Simulation summary

1. monoclinic HfO2, F substitutional on O (F_O), charge +1, on the O site with 3 Hf at 2.04 to 2.14 Å: r²SCAN (remark: such values missed their lab check) initial-state O 1s binding-energy shift from the perfect crystal (one atom 2.5 Å from the defect's centre, the lower in value of 2 sorts there) 0.27 eV, initial-state O 1s binding-energy shift from the perfect crystal (one atom 2.5 Å from the defect's centre, the higher in value of 2 sorts there) 0.38 eV, initial-state O 1s binding-energy shift from the perfect crystal (one atom 2.7 Å from the defect's centre) 0.24 eV, initial-state O 1s binding-energy shift from the perfect crystal (mean over 3 atoms 2.8 Å from the defect's centre) 0.25 eV, initial-state O 1s binding-energy shift from the perfect crystal (mean over 2 atoms 2.9 Å from the defect's centre) 0.23 eV, initial-state O 1s binding-energy shift from the perfect crystal (one atom 3.0 Å from the defect's centre) 0.25 eV
2. a-SiO_x with x = 1.5 (simulation cell: Si44O66), reaction Si-Si + NH3 → Si-NH2 + H-Si of one molecule with one Si-Si bond, at one 2.42 Å bond picked for a low transition state, with the attacked Si bonded to 2 O and 2 Si, and the leaving Si to 2 O and 2 Si at angles of 101°, 105° and 125° to the bond: PBE0-D3(BJ) on r2SCAN+rVV10 geometries (remark: barely checked against measurements; the glass is a bond-switching model; other bonds change too; probably about 0.2 eV too low, to judge by coupled cluster on molecules; includes the molecule's move from another atom, where it may react more easily; the search may have missed a lower form) activation barrier (from the molecule's lowest state beside the bond) 2.10 eV
3. perovskite SrTiO3 supercell of 4 formula units with 1 Sr replaced by Ti and another 1 Sr removed, lowest arrangement found, stress-free, space group P1, pseudocubic axes a ≤ b ≤ c: DFT-LDA (remark: not checked against measurements) lattice constant a 3.717 Å, lattice constant b 3.899 Å, lattice constant c 3.958 Å, volume per formula unit 57.18 Å³, mean bond angle at the anions that join octahedra 158.1 degrees, largest deviation of a cell angle from 90° 3.5 degrees
4. bare Mo(110), surface Mo atom (bonded to 10 Mo, and to Cl of the adsorbate; level with the adsorbate-free surface's top heavy atom; one of 5 alike) beside the adsorbed product of the step MoO2Cl* → MoO2* + Cl* (earlier: MoO2Cl2 dissociates at its bond to Cl), coverage 0.89 per nm²: r2SCAN+rVV10 (remark: the product may have lower forms) shortest bond length Mo-Mo 2.65 Å, longest bond length Mo-Mo 3.17 Å, bond length Mo-Cl (to the adsorbate) 2.57 Å